Simulation summary

We ran r2SCAN on HSE06 geometries on Rh replacing Si in 4H-CSi (4H polytype, charge 0, spin 1/2, on the hexagonal site of Si, about Cs symmetry, nucleus: C with 4 Si at 1.88 to 1.89 Å, 4.76 Å from the atom with the most spin) and found that its N↑ − N↓ in the atom's Voronoi cell is 0.020 electrons.
We ran r2SCAN on HSE06 geometries on a defect pair of Ca replacing Hf and Sn replacing Hf in baddeleyite-type HfO₂ (charge -1, spin 1/2, about C1 symmetry, nucleus: O with 1 Sn at 2.00 Å, 1 Hf at 2.09 Å, 1 O at 2.16 Å and 1 Ca at 2.44 Å, with the most spin) (remark: this charge is never the stable one) and found that its N↑ − N↓ in the atom's Voronoi cell is 0.469 electrons.
We ran r2SCAN on HSE06 geometries on Be on C's site next to Sn on C's site in C (space group Fd-3m) (charge +1, spin 1/2, about Cs symmetry, nucleus: C with 4 C at 1.52 to 1.56 Å, 1.52 Å from the atom with the most spin, mean of 2 alike) and found that its N↑ − N↓ in the atom's Voronoi cell is 0.013 electrons.
We ran DD-PBE0 on HSE06 geometries on a defect pair of Au on a lattice site and Ge on a lattice site in Si-I (charge +1, spin 1, about Cs symmetry, nucleus: Ge with 3 Si at 2.39 to 2.40 Å and 1 Au at 2.57 Å, part of the defect, 2.57 Å from the atom with the most spin) (remark: the ground state is unsure) and found that its N↑ − N↓ in the atom's Voronoi cell is 0.036 electrons.
When a defect pair of Al replacing Zr and Cl replacing O in m-O₂Zr (charge -1, spin 1/2, on the O site with 3 Zr at a mean 2.09 Å, about C1 symmetry, nucleus: Zr with 7 O at 2.05 to 2.31 Å, 5.65 Å from the atom with the most spin) is calculated with r2SCAN on HSE06 geometries, the N↑ − N↓ in the atom's Voronoi cell is 0.009 electrons.
When a defect pair of N replacing O and Zn replacing Sn in rutile O₂Sn (space group P4₂/mnm) (charge +2, spin 1/2, about C1 symmetry, nucleus: Sn with 6 O at 2.03 to 2.21 Å, 3.06 Å from the atom with the most spin) is calculated with DD-PBE0 on HSE06 geometries, the N↑ − N↓ in the atom's Voronoi cell is 0.009 electrons.
When a defect pair of Al replacing Hf and N replacing O in ordered Hf₀.₅Zr₀.₅O₂ (space group Pc) (polar orthorhombic phase, Hf and Zr in alternate (001) planes, charge -1, spin 1/2, on the O site with 2 Hf and 1 Zr at a mean 2.11 Å, about C1 symmetry, nucleus: Hf with 6 O at 2.02 to 2.32 Å and 1 N at 2.23 Å, 2.23 Å from the atom with the most spin) is calculated with DD-PBE0 on HSE06 geometries (remark: this charge is never the stable one), the N↑ − N↓ in the atom's Voronoi cell is -0.006 electrons.
We ran DD-PBE0 on HSE06 geometries on a defect pair of Si replacing Al and Zr replacing Al in sapphire (Al₂O₃) (charge -1, spin 1/2, about C1 symmetry, nucleus: Si with 3 O at 1.74 to 1.76 Å, part of the defect, 2.5 Å from the atom with the most spin) (remark: this charge is never the stable one) and found that its N↑ − N↓ in the atom's Voronoi cell is 0.014 electrons.